| Compound | System | Method | Remark | ¹⁷O quadrupolar coupling constant C_Q [MHz] |
|---|---|---|---|---|
| InGaZnO4 quenched into the amorphous state at 3 K ps⁻¹ | O atom (bonded to 3 In and 1 Zn at 1.99 to 2.25 Å), pristine, quenched model 4 | HSE06 on r2SCAN geometries | such values missed their lab check; a learned potential made the glass; the sign means little, as η is near 1 | -2.41 |